Calculated properties

We ran PBEsol on HSE06 geometries on a substitutional germanium impurity at the zirconium site (GeZr) in m-zirconium dioxide (charge +1, spin 1/2, about C1 symmetry, nucleus: Zr with 7 O at 2.02 to 2.29 Å, 2.14 Å from the atom with the most spin) (remark: the isotropic part lacks core polarization) and found that its ⁹¹Zr anisotropic hyperfine coupling constant b (A∥ = a + 2b) is 0.05 MHz.